Simulation summary

interphase-boundary diffusion of S along coincidence-matched Cu(111)/Al-terminated α-Al2O3(0001) (matched at 13:4 surface cells, rotated by 13.9°, Al2O3 strained by -4.2% and -4.2%) was studied in r²SCAN (remark: this method missed its lab check; an idealized interface; the cell's two interfaces act on each other across the thin layer), where its energy of substitutional S relative to the lowest-energy S configuration there equals 0.18 eV.